First-principles data

r2SCAN meta-GGA gives RbCuS₂ [Cmcm] a shear modulus of 6 GPa and a Young's modulus (Y) of 16 GPa. DD-RSH-CAM with spin-orbit coupling predicts that ScSbSe₃ [C2/c] has a calculated smallest vertical gap relative to the band gap Eg, both from DD-RSH-CAM of 0.03 eV. r2SCAN meta-GGA predicts that V₂Ga₅ [P4/mbm] has a B0 of 107 GPa. HSE06 hybrid DFT gives La2AlRhO6 [R-3] a calculated lowest direct bandgap of 3.51 eV. r²SCAN+rVV10 gives BiTa2S4 [R32] a mass per unit volume of 8.03 g/cc, an energy above the lowest-energy combination of other phases of 38 meV atom⁻¹, an atomisation energy per atom of 5.54 eV per atom and a D(EF) of 0.50 per eV per atom. r²SCAN+U predicts that Ni₅O₂(OH)₄F₂ [P2/m] has a mass per unit volume of 4.90 g/cc and an energy above the lowest-energy combination of other phases of 17 meV atom⁻¹. r2SCAN meta-GGA predicts that LiCu₃ [P6₃/mmc] has an E_form of 0.00 eV per atom. r²SCAN with the RPA's correction gives HfSi [Cmcm] a mean energy of a vacancy set including the random-phase approximation correction of 1.96 eV. r2SCAN meta-GGA predicts that a (210)-oriented surface of Ti₄Re₂OsPd [P4/mmm] has a γ_surf of 2.98 J m-2. r2SCAN meta-GGA predicts that a (001)-oriented surface of Hf₃Os₂Pd₂ [I4/mmm] (remark: on (001), O next to Hf, H to Hf and Pd) has an Ea(H₂O(g) dissociative adsorption, r2SCAN) of 0.49 eV, a dissociation barrier of adsorbed H₂O (r2SCAN) of 0.93 eV, a H₂O dissociation TS energy (r2SCAN) of 0.49 eV and a r2SCAN energy of H₂O fragments coadsorbed on neighboring sites of -1.03 eV. r²SCANh predicts that Cu₂GaBS₄ [I-4] has a net magnetization of 0.00 μ_B/atom. r2SCAN meta-GGA predicts that Pb₁₇PtZr₆Ti₁₂O₅₄ [Pm] (remark: with spin-orbit coupling) has an energy above the lowest-energy combination of other phases of 43 meV atom⁻¹. r2SCAN meta-GGA predicts that calcium pyrovanadate [P-1] has a mass per unit volume of 3.38 g/cc, an energy above the lowest-energy combination of other phases of -46 meV atom⁻¹ and an atomisation energy per atom of 6.05 eV per atom. QSGW with the vertex predicts that calcite-type indium borate [R-3c] has a bandgap Eg (QSGW + vertex) of 6.47 eV and a smallest direct gap in vertex-corrected quasiparticle self-consistent GW of 6.99 eV. Measurements on it find a band gap of 5.3 eV (calcite type, powder). GW (G0W0@HSE06) predicts that RuPt₂Sb₂As₂Te₂ [Pbca] (start: HSE06) has a calculated band-gap energy of 0.31 eV. HSE06 hybrid DFT gives Ca2AgAsSe [P63/mmc] a net magnetization of 0.00 μ_B/atom. r2SCAN meta-GGA gives Ag₂HgGeSe₂S₂ [P2₁] (no spin) a volume per atom of 24.8 Å³/atom. revTPSS gives YAu₂Ga [Cmcm] a mass per unit volume of 11.98 g/cc and a D(EF) of 0.48 per eV per atom. r²SCAN+rVV10 gives BaLu₂Hf₄S₁₂ [C2/m] a calculated lowest direct bandgap of 2.35 eV. r2SCAN meta-GGA predicts that a (130)-oriented surface of SrTi₂O₅ [Pbam] has a γ_surf of 1.03 J m-2. r2SCAN meta-GGA gives the (10-11) surface of WMo2Fe3Ge3 [P3m1] (no spin) (remark: may be polar) a γ_surf of 2.59 J m-2. RPBE gives a (111)-oriented surface of La₂SnBi [Cmcm] a RPBE ΔE_ads(*N) of -1.08 eV. HSE06 hybrid DFT gives Cd2SiO4 [R-3] a calculated band-gap energy of 3.45 eV. HSE06, as a correction to r²SCAN+rVV10 predicts that a (110)-oriented surface of MgZnSi₂P₄ [I-4] (remark: from the mean of two faces 0.5 eV apart) has an IP (HSE06) of 5.91 eV and a hybrid-functional (HSE06) electron affinity at the most stable facet of 3.92 eV.